DFT results

Formula & Symmetry & Case & Theory & Remark & Result \\
\hline
InAl3As4 & P-43m & Bi on Al's site, an ordered alloy & r²SCAN with HSE06 band edges & spin-orbit coupling matters here, and is left out & (2+/+) thermodynamic transition level above the valence band edge 0.37 eV; (2+/+) thermodynamic transition level below the conduction band edge 1.78 eV; (+/0) thermodynamic transition level above the valence band edge 0.92 eV; donor ionization energy (+/0) 1.23 eV \\
amorphous ternary oxide containing indium and zinc in a mole ratio of 1 to 5 & - & O atom (bonded to 3 Zn; to 4 Zn without the defect; 2.97 Å from the defect) at an O vacancy holding two H (charge 0; as two H on metals; the missing O was bonded to 4 Zn; nearest metals Zn at 1.7 Å, Zn at 2.0 Å, Zn at 2.1 Å, Zn at 2.6 Å and In at 3.1 Å) & r2SCAN & such values missed their lab check; a learned potential made the glass & ¹⁷O NMR quadrupolar coupling parameter C_Q 3.42 MHz; η (EFG) 0.35 \\
m-hafnium oxide & - & Sc-Sn pair (Sc_Hf–Sn_Hf), charge 0, spin 1/2, about C1 symmetry, nucleus: O with 2 Hf at 2.14 to 2.23 Å and 1 Sc at 2.19 Å, with the most spin & r²SCAN on HSE06 geometries & - & ¹⁷O NQCC -11.7 MHz; net unpaired spin inside the atomic Voronoi polyhedron 0.685 electrons \\
the reaction acac* → CH3CCHC(CH3)O* + O* on Al-terminated NiAl(100) & - & acac: acetylacetonate & harmonic transition-state theory on RPBE//rev-vdW-DF2 & - & log10 of the forward rate coefficient in s⁻¹ at 200 °C 10.9; log10 of the forward rate coefficient in s⁻¹ at 300 °C 11.3; log10 of the forward rate coefficient in s⁻¹ at 400 °C 11.6; log10 of the reverse rate constant in s⁻¹ at 300 °C, per site at unit coverages -0.8 \\
amorphous ternary oxide containing indium and gallium in a mole ratio of 1 to 2 & - & Ga atom (neighbours O at 1.85, 1.87, 1.93 and 2.02 Å; H at 1.72 Å; nearest metal Ga at 2.89 Å; 1.72 Å from the defect) at interstitial H (charge -1; as H on metal; nearest metals Ga at 1.7 Å, In at 1.9 Å, Ga at 3.0 Å, Ga at 3.3 Å and In at 3.3 Å) & r2SCAN & not checked against measurements; a learned potential made the glass; usually not the lowest form at this charge; without the cell's charged background, about 0.2 eV higher per unit of positive charge; with the core hole its sign may differ & Ga 1s XPS binding energy shift (initial-state approximation) referenced to the mean of all Ga sites in the defect-free film 0.12 eV; Ga 1s binding energy shift without final-state effects, relative to the same atom in the absence of the defect -0.01 eV \\
Ge(100)-(2×1) passivated with one H per dimer atom, in which 6.3 H/nm² have been swapped for Cl & - & surface area of 1.28 nm² per cell & r²SCAN+rVV10 & - & initial mean Bader charge of surface Ge later bonded to 1 added Cl 0.31 e; mean QTAIM (Bader) atomic charge of surface Ge in the modified surface, 1 added Cl attached 0.52 e; average backbond length to Ge before the modification for surface Ge bound to 1 of the added Cl (intact backbonds only) 2.463 Å; ⟨d(Ge–Ge)⟩ of the intact back bonds after modification for surface Ge bonded to 1 of the added Cl atoms 2.472 Å \\
antimony solute at the Σ3[1-10](111) symmetrical tilt grain boundary in body-centered cubic molybdenum & - & solute at the most compressed Mo site of the GB, 1 atom per 0.69 nm² & r2SCAN & this method missed its lab check & ΔE_seg (bulk Mo substitutional reference, negative = exothermic segregation) -0.48 eV \\
hydroxylated α-Al2O3(0001), with 15.3 bridging OH per nm² & - & band of the Al-O stretch of OH bonded to two Al (one mode per cell) at the reacting site after the step O-H* + SiMe2(NMe2)2 → O-SiMe2(NMe2)* + HNMe2, 1.4 nm² cell & r²SCAN+rVV10 & the product may have lower forms; less sure, as it couples to atoms that were held & share of the assigned vibration in the band 61 % \\
rearranged form of amorphous Si3N4 with NH2 and NH, then modified (added HCl: 0.9 per nm²) & - & recoil ejection of SiCl from the surface, kick along the outward normal to the group SiCl as a whole, which has 3 Si-N bonds to the surface and whose Si lies 2.31 Å below the highest atom, 1.16 nm² cell at 0 K, one trajectory after a recoil of 31.97 eV & r²SCAN molecular dynamics & a learned potential made the glass & rise in potential energy 44.96 fs into the simulation 15.05 eV; rise in potential energy 52.57 fs into the simulation 15.71 eV \\
dimerized Si0.5Ge0.5(100) (2×1) precovered with one H per dimer atom and loaded with an additional 1.6 HF per nm² & - & recoil ejection of H from the surface, individual trajectory of hydrogen recoiling perpendicularly outward from the very top of the slab, initial kinetic energy 3.326 eV, 1 H–Ge bond to the surface, 0 K, 1.22 nm² cell & r²SCAN molecular dynamics & - & instantaneous Ek of H in the surface-normal direction at 2.26 fs 2.31 eV; instantaneous Ek of H in the surface-normal direction at 5.24 fs 1.02 eV; instantaneous Ek of H in the surface-normal direction at 9.7 fs 0.46 eV; instantaneous Ek of H in the surface-normal direction at 16.01 fs 0.23 eV \\
reaction Ru(cyclo[CCHCHCHCHCH])(chd)* → Ru(chd)* + cyclo[CCHCHCHCHCH]* on Al/Ru-terminated RuAl(110) & - & chd: 1,3-cyclohexadiene & r²SCAN+rVV10//rev-vdW-DF2 & this method puts whole depositions too far uphill; an adsorbate's ring lies on the surface, and has nearly left its metal; the slab's lower magnetic state isn't used & reaction energy for separately adsorbed reactants and products 0.39 eV \\
H_i defect in amorphous In-Sn oxide, cation ratio In:Sn = 9:1 & - & In–H–In bridge in charge state -1, bonds of 1.91 and 2.13 Å, min. H···O separation 2.76 Å & r2SCAN & a learned potential made the glass; this method's wavenumbers just missed their lab check & highest harmonic vibrational frequency of H 1199 cm^-1; Bader charge on H -0.47 e \\